First-principles data

r2SCAN meta-GGA run on DyO₄U [I4₁/amd] finished: K_0 = 212 GPa